Computed values

Compound & Space group & Case & Functional & Remark & Result \\
\hline
wurtzite AlN(0001) film sandwiched between C-terminated TaC(111) electrodes under short-circuit conditions & - & 8 cation layers thick, TaC (NaCl structure) strained to the film's in-plane lattice, single-domain state, abrupt interfaces, layer 1 on the negative bound-charge side & r2SCAN+rVV10 & not checked against measurements & cation–anion polar displacement along the film normal in cation plane 1 0.57 Å; cation–anion polar displacement along the film normal in cation plane 2 0.62 Å; cation–anion polar displacement along the film normal in cation plane 3 0.61 Å; cation–anion polar displacement along the film normal in cation plane 4 0.61 Å; cation–anion polar displacement along the film normal in cation plane 5 0.61 Å; cation–anion polar displacement along the film normal in cation plane 6 0.61 Å \\
wurtzite gallium(III) nitride & - & interstitial F next to P incorporated on the N sublattice, charge 0, spin 1/2, about Cs symmetry, nucleus: Ga with 4 N at 1.96 to 1.98 Å, 3.18 Å from the atom with the most spin & hybrid DFT (HSE06) & this charge is never the stable one; rough, as it's sensitive to the k-mesh; the isotropic part lacks core polarization & ⁶⁹Ga A-tensor eigenvalue of least magnitude -6.87 MHz; intermediate-magnitude principal value of the ⁶⁹Ga hyperfine tensor -8.04 MHz; principal value of A(⁶⁹Ga) with the greatest magnitude -8.33 MHz \\
bare amorphous Al2O3 & - & reaction [C4H12NSi]* + Hf(NMe2)4 → NMe2* + [C4H12NSi]Hf(NMe2)3* (Hf(NMe2)4 = tetrakis(dimethylamido)hafnium) at a full inhibitor layer of (dimethylamino)trimethylsilane (bound by SiMe3(NMe2) → SiC4H12N* + CH3*; 0.9 per nm²), 1.11 nm² cell, gas at 10 Pa & transition-state theory on HSE06-D3(BJ)//r2SCAN+rVV10 & not checked against measurements; a higher saddle may lie on the way; an unconfirmed saddle; one patch of a glass that a learned potential made; the product can fall back, so it assumes a further step that takes 1 s; with estimated vibrations & common logarithm of the net per-site reaction rate in s⁻¹ at 150 °C, competition from other reactions ignored -6.6; common logarithm of the net per-site reaction rate in s⁻¹ at 250 °C, competition from other reactions ignored -8.6; common logarithm of the net per-site reaction rate in s⁻¹ at 350 °C, competition from other reactions ignored -10.1 \\
amorphous HfO₂ film surface with an areal OH density of 6.7/nm² & - & reaction [C4H9S]* + MoO2Cl2 → Cl* + [C4H9S]MoO2Cl at a full inhibitor layer of butanethiol (bound by BuSH + OH* → C4H9S* + H2O; 3.3 per nm²), less one molecule per cell,, supercell area 1.19 nm², p_gas = 10 Pa & transition-state theory on optB88-vdW//r2SCAN+rVV10 & not checked against measurements; one patch of a glass that a learned potential made; with estimated vibrations & −kB d ln k_des/d(1/T) of the gaseous product at 400 °C 1.08 eV; log10 of the first-order rate constant for desorption of the gaseous product in s⁻¹ at 400 °C 11.8 \\
initially bare Si0.5Ge0.5(100), with buckled dimers (p(2×2)), after adsorbing 1.6 F per nm² & - & 1.23 nm² cell & r2SCAN+rVV10 & one random arrangement of the alloy & mean atoms-in-molecules (AIM) charge by Bader partitioning for added F with Si coordination number 1 -0.88 e; ⟨d(F–Si)⟩ for added F bonded to 1 Si 1.610 Å \\
tetragonal pentamolybdenum trisilicide & #140 & 0.2 at.% Si-rich & RPBE + transition-state theory with r2SCAN vibrations & the same calculation in r2SCAN missed its lab check on diffusion in compounds; a lower path may exist & Arrhenius activation energy of the basal-plane mass-transport diffusion coefficient of Mo (not the tracer coefficient) at 300 °C 4.61 eV; log10 D of Mo (D in cm²/s, net transport, not tracer) at 100 °C, perpendicular to the c axis -63.7; log10 D of Mo (D in cm²/s, net transport, not tracer) at 300 °C, perpendicular to the c axis -42.3; log10 D of Mo (D in cm²/s, net transport, not tracer) at 400 °C, perpendicular to the c axis -36.3 \\
Mg-doped, O-deficient tetragonal ZrO₂ (P42/nmc) with Mg on 3.12% of cation sites and compensating vacancies on 1.56% of O sites & - & epitaxially strained to the (111) plane of the polar phase at +1% biaxial strain, in its own lowest-energy orientation, single Zr₃₁MgO₆₃ SQS & DFT (PBEsol) & not checked against measurements & shortest pseudocubic lattice parameter 5.088 Å; intermediate pseudocubic lattice constant 5.088 Å; maximum pseudocubic lattice parameter 5.192 Å \\
gas-phase reaction B(SiH3)Cl2 → B(SiH3)Cl + Cl & - & - & CCSD(T)//PBE0-D3(BJ) & not checked against measurements & BDE at 298 K 486.2 kJ mol⁻¹ \\
(111)-oriented CoSi₂ with a bare surface ending in the atomic planes Si, Co, Si & - & C atom (bonded to H and 2 C; one of 3 alike) of intact adsorbed pyridine, at a coverage of 0.91/nm² & RPBE ΔSCF on r2SCAN+rVV10 geometries & its lab check passed, but had no case like this & Fermi-referenced C 1s XPS binding energy calibrated to a single measured peak 284.92 eV \\
substitutional fluorine impurity (F_O) in amorphous InGaZnO₄ prepared by melt quenching at 3 K/ps & - & mean across sites & hybrid DFT (HSE06) & a learned potential made the glass; not checked against measurements & reaction energy ΔE for V_O (charge 0) + ½F₂ → filled site (charge +1) with EF at the conduction band minimum (negative if favourable) -4.35 eV; reaction energy ΔE for V_O (charge +2) + ½F₂ → filled site (charge +1) with EF at the conduction band minimum (negative if favourable) -4.64 eV \\
a free-standing (110) film of 2 cation layers cut from tetragonal (P42/nmc) ZrO2 & - & indexed on a 3.6 × 3.6 × 5.2 Å cell, with 2 H2O taken up on each face per 26 Å² cell & PBEsol on r2SCAN+rVV10 geometries & not checked against measurements & formation energy relative to monoclinic P21/c bulk and gas-phase H₂O at 0 K -150.5 meV per cation; energy of the uncleaved crystal above the bulk monoclinic phase (space group P21/c) 78.7 meV per cation \\
amorphous phase of In-Ga-Zn-O with 2:1:2 cation stoichiometry & - & In atom (bonded to 6 O at 2.07 to 2.49 Å), sample 3, generated by quenching, no defect introduced & r2SCAN with semicore states & such values missed their lab check, which had only other elements; a learned potential made the glass & ¹¹⁵In quadrupolar coupling constant C_Q -279 MHz \\